Computed values

| Formula | System | Theory | Remark | Result |
|---|---|---|---|---|
| PF2 on the Si-terminated (110) surface of Mo5Si3 | - | optB88-vdW//rev-vdW-DF2 | the same calculation in rev-vdW-DF2 missed its lab check | formation energy (against HF(g), PH3(g) and H2(g)) -2.60 eV |
| cyclo[CH2CH2CH2CHCHCH] adsorbed on Al-terminated γ-TiAl(110) | - | r²SCAN+rVV10//rev-vdW-DF2 | the same calculation in rev-vdW-DF2 missed its lab check; the slab's lower magnetic state isn't used | formation energy (against CH4(g) and H2(g)) 5.80 eV |
| Ta(N(CH3)2)3 adsorbed on N-terminated ε-TaN(10-11) | - | optB88-vdW//rev-vdW-DF2 | the same calculation in rev-vdW-DF2 missed its lab check | formation energy (against Ta(s), CH4(g), NH3(g) and H2(g)) 1.26 eV |
| MoF2 adsorbed on Mo(111) | - | rev-vdW-DF2 | this method missed its lab check | formation energy (against Mo(s), HF(g) and H2(g)) -3.16 eV |
| N on O's site in amorphous In-Ga-Zn oxide (In:Ga:Zn = 2:1:1) | mean over sites, Fermi level at the conduction band minimum, against ½N2 and ½O2 | HISS | a learned potential made the glass; not checked against measurements, and a related check on crystals missed | formation energy (charge +1) 6.11 eV; formation energy (charge -1) 3.79 eV |
| cyclo[CH(SiH)CHCHCHCH] adsorbed on Ni-terminated δ-Ni2Si(100) (axes b < a < c) | - | r²SCAN+rVV10//rev-vdW-DF2 | the same calculation in rev-vdW-DF2 missed its lab check | formation energy (against SiH4(g), CH4(g) and H2(g)) 3.83 eV |
| SiF2CH3/C54-TiSi2(111) (Si-terminated) | - | rev-vdW-DF2 | this method missed its lab check | formation energy (against CH4(g), SiH4(g), HF(g) and H2(g)) -2.80 eV |
| O_i in a-In-Ga-O (In:Ga = 1:1) | at a site where it rests at charge 0 as a peroxide ion, with O bonded to Ga at 1.92 Å, Ga at 2.08 Å, In at 2.56 Å, and O bonded to Ga at 2.07 Å, In at 2.12 Å, Fermi level at the conduction band minimum, against ½O2 | r2SCAN meta-GGA | a learned potential made the glass; not checked against measurements, and a related check on crystals missed; one site in one model | formation energy (charge 0) 1.02 eV; formation energy (charge -2) -0.14 eV |